Within r²SCAN, the (0001) facet of trigonal Fe5Si (P-3m1, #164) is found to have a surface energy of 2.47 J/m2.
The (013) facet of orthorhombic W2BeB (Amm2, #38) was studied in r²SCAN, where its surface energy equals 3.59 J/m2.
Within r²SCAN, the (10-11) facet of hexagonal Sr3CrSe5 (P63/mcm, #193) is found to have a surface energy of 0.55 J/m2.
Within r²SCAN, the (311) facet of monoclinic FeGe is found to have a surface energy of 1.26 J/m2.
The (0001) facet of rhombohedral ScInS3 (R3m, #160) was studied in r2SCAN+rVV10 (remark: may be polar), where its surface energy equals 0.27 J/m2.
The (101) facet of orthorhombic Ni3Cu13 (Amm2, #38) (no spin) was studied in r²SCAN, where its surface energy equals 1.75 J/m2.
The (001) surface of Cu2CdSiTeSe3 (Cm) was studied in r²SCAN (remark: may be polar), where its surface energy equals 0.68 J/m2.
The (21-30) surface of LuCu4In (P63mc) was studied in r²SCAN, where its surface energy equals 1.62 J/m2.
The (100) facet of orthorhombic MgSnAsP (I212121, #24) was studied in r2SCAN+rVV10, where its surface energy equals 0.90 J/m2.
The (0001) surface of Y4As3 (R-3m) was studied in r²SCAN, where its surface energy equals 0.96 J/m2.
Within r²SCAN, the (10-12) surface of PbSc3N2 (P63/mmc) is found to have a surface energy of 1.42 J/m2.
Within r²SCAN, the (100) facet of monoclinic Hf3ZrO (Cm, #8) is found to have a surface energy of 1.86 J/m2.
The (10-1) facet of monoclinic KCuMnSe3 (P21/m, #11) was studied in r²SCAN, where its surface energy equals 0.32 J/m2.
The (041) facet of orthorhombic Fe2CoSn3 (Cmmm, #65) was studied in r²SCAN, where its surface energy equals 1.05 J/m2.
The (105) surface of Y3SiTe2 (Immm) was studied in r2SCAN+rVV10, where its surface energy equals 0.79 J/m2.
The (100) surface of YbNi4Cd (F-43m) was studied in r²SCAN, where its surface energy equals 1.81 J/m2.
The (100) facet of orthorhombic Cd3MnTe4 (Pmm2, #25) was studied in r2SCAN+rVV10, where its surface energy equals 0.41 J/m2.
The (110) facet of orthorhombic AlI3Cl4 (Pmn21, #31) was studied in r2SCAN+rVV10 (remark: perhaps lowered by a distortion), where its surface energy equals 0.08 J/m2.
The (100) facet of L-Mg2NF was studied in r2SCAN+rVV10, where its surface energy equals 1.22 J/m2.
The (100) facet of tetragonal Zn2GeS4 (I-42m, #121) was studied in r²SCAN, where its surface energy equals 0.45 J/m2.
Within r²SCAN, the (11-20) surface of La6ZnSi2 (P-62m) is found to have a surface energy of 0.85 J/m2.
The (01-11) facet of 1T-WS2 was studied in r2SCAN+rVV10 (remark: perhaps lowered by a distortion), where its surface energy equals 0.24 J/m2.
The (001) facet of monoclinic Rb2Cd2Si2O7 (C2/c, #15) was studied in r2SCAN+rVV10 (remark: perhaps lowered by a distortion), where its surface energy equals 0.61 J/m2.
The (331) facet of cubic In8BiAs7 (F-43m, #216) was studied in r²SCAN, where its surface energy equals 0.63 J/m2.
Within r²SCAN, the (010) surface of Co2Ge3O8 (Pmn21) is found to have a surface energy of 0.96 J/m2.
Within r²SCAN, the (201) facet of orthorhombic HfTcB2 (Pnma, #62) is found to have a surface energy of 2.98 J/m2.
The (31-1) surface of Cu2ZnGeTe2S2 (C2) was studied in r²SCAN (remark: may be polar), where its surface energy equals 0.43 J/m2.
Within r2SCAN+rVV10, the (42-1) surface of Hg2Cd2ZnTe5 (C2) is found to have a surface energy of 0.34 J/m2.
The (100) surface of Ba3Lu2O6 (I4/mmm) was studied in r²SCAN, where its surface energy equals 0.82 J/m2.
The (101) surface of NaYGeO4 (Pnma) was studied in r²SCAN, where its surface energy equals 1.06 J/m2.
Within r²SCAN, the (010) surface of SrV2O6 (Pnma) is found to have a surface energy of 0.63 J/m2.
The (110) surface of Pm2Ag (P4/mmm) was studied in r²SCAN, where its surface energy equals 0.89 J/m2.